Calculations on amorphous indium zinc oxide (In:Zn = 1:3 in atomic ratio) with interstitial hydrogen (153-atom supercell, sample 3) with HSE06 + transition-state theory with r2SCAN prefactors (remark: a learned potential made the glass; the activation energy is too high, to judge by measurements) yield a log10 of the defect diffusivity in cm²/s, charge +1, 100 °C of -21.0, a log10 of the defect diffusivity in cm²/s, charge +1, 200 °C of -16.8, a log10 of the defect diffusivity in cm²/s, charge +1, 300 °C of -14.0 and a log10 of the defect diffusivity in cm²/s, charge +1, 400 °C of -12.1.